Calculated properties

Crystal & Symmetry & Method & Remark & Result & lab value \\
\hline
Br1 Cl1 Fr1 K1 & P2/m & GGA-PBEsol & - & static relative permittivity 6.6 & - \\
Rh3Al5 & P-6m2 & WC & - & calculated band gap 0.00 eV & - \\
Cu1 La2 Pt1 Zn4 & Amm2 & GGA-PBEsol & - & heat of formation -0.49 eV/atom & - \\
Ge1 O2 & Cmc2$_1$ & r2SCAN+rVV10 & - & lattice constant a 2.862 Å; lattice parameter b 4.957 Å; lattice parameter c 9.041 Å; mass per unit volume 5.418 g/cm³; mean distance to the closest neighbouring atom 1.908 Å; mean nearest-neighbour (NN) distance of oxygen for a coordination number of 3 1.909 Å & Ge1 O2 (phase not stated): density 4.25 g/cm³ \\
Cd1 Cu2 S1 Se1 Si1 Te2 & P1 & MACE-MPA-0 (machine-learned potential) & - & polycrystalline shear wave velocity 1.927 km/s; θ$_D$ from the mean sound velocity 219.8 K & - \\
Ge2 Hf1 Si6 Ti2 Zr1 & C2 & MS2 & doubtful: it includes the strain energy of another functional's geometry & ΔH$_{mix}$ relative to HfTiGeSi$_3$ (C2) and ZrTiGeSi$_3$ (C2) 0.172 meV/atom & - \\
Sr2Hg4AlInSi2 & C2 & PET-MAD-S 1.6 (machine-learned potential) & - & compression modulus 51 GPa & - \\
Mo2 Pt1 Ti1 & P4$_2$/mmc & MACE-MPA-0 (machine-learned potential) & - & arithmetic mean of the Voigt and Reuss shear moduli 73.44 GPa; E$_{VRH}$ 200.2 GPa; elastic tensor component C$_{11}$ 413.8 GPa; elastic tensor component C$_{12}$ 163.1 GPa; elastic tensor component C$_{13}$ 174.7 GPa; elastic tensor component C$_{33}$ 346.2 GPa & - \\